Computed values

Q: What does r2SCAN+rVV10 on r2SCAN geometries give for an extra Ru atom in hydrogenated amorphous silicon nitride (SiN:H) with 20% H (charge 0, mean over cells) (remark: not checked against measurements; the glass is a bond-switching model; a lower path may be missing; an electronic state is unsure)?
A: The effective migration barrier over 10 Å, measured from the lowest site is 3.18 eV.